{"compound": "OH-terminated amorphous HfO2 (6.7 OH nm⁻²)", "system": "surface Hf atom (bonded to 6 O, and to O of the adsorbate; 3.7 Å below the adsorbate-free surface's top heavy atom) beside reacted HCHO (turned into CH3O2 (with OH from the slab, on Hf)), 0.84 nm⁻² coverage", "method": "HSE06 ΔSCF on r²SCAN+rVV10 geometries", "remark": "its lab check passed, but had no case like this; one small patch, and a learned potential made the glass; its calibration, in a metal, may not carry over; other products may be lower; less sure for a transition metal in a compound", "Hf 4f7/2 core-level binding energy (CLBE, from the surface's pre-adsorption vacuum level, aligned to one measured peak) [eV]": 21.06}